At the HISS level, C15 TaV₂ (-0.8% biaxial strain in the (111) plane) shows a softest optical mode frequency at q = 0 (negative if unstable) of -57.49 cm-1. According to GFN1-xTB (tight binding), Sn₅Si₂C (space group P3m1) (at 8 GPa) has a softest optical mode frequency at q = 0 (negative if unstable) of -29.90 cm-1. According to PBEsol, ordered V₂In₀.₅Ga₀.₅ (space group C2/m) has a softest optical mode frequency at q = 0 (negative if unstable) of 122.1 cm-1. According to MACE-MPA-0 (machine-learned potential), SnHgS₂ (space group P3m1) (remark: doubtful: it relaxed to a cell whose proportions differ from the given one's by over 8%) has a softest optical mode frequency at q = 0 (negative if unstable) of 12.17 cm-1. At the PBEsol level, Ga₅P₂As₂Sb (space group Imm2) shows a softest optical mode frequency at q = 0 (negative if unstable) of 50.09 cm-1, a lattice thermal conductivity (κxx + κyy + κzz)/3 at 300 K of 17.58 W/m·K and a mean κ_lat of the monoisotopic crystal at T = 300 K of 17.92 W/m·K. According to PBEsol, Cs2KCuF6 (space group Fm-3m) has a softest optical mode frequency at q = 0 (negative if unstable) of 63.61 cm-1. According to BEEF-vdW, PdAuIn2 (space group Fm-3m) (on the lattice of PdNiIn2) has a softest optical mode frequency at q = 0 (negative if unstable) of 107.5 cm-1. At the r2SCAN level, Ca2MgNi2 (space group Immm) shows a softest optical mode frequency at q = 0 (negative if unstable) of 127.3 cm-1. At the r2SCAN level, MgSbTe2Br (space group C2/m) shows a softest optical mode frequency at q = 0 (negative if unstable) of 39.42 cm-1. At the PBEsol level, Hg₂Zn₃S₂Se₃ (space group R3m) shows a softest optical mode frequency at q = 0 (negative if unstable) of 21.17 cm-1. At the SevenNet-0 (machine-learned potential) level, Y₂PtTe (space group R-3m) shows a softest optical mode frequency at q = 0 (negative if unstable) of 79.85 cm-1. According to rVV10, ZrSn₃S₇Se (space group P3m1) (+1.12% shear strain between [11-20] and [1-100]) has a softest optical mode frequency at q = 0 (negative if unstable) of 18.94 cm-1.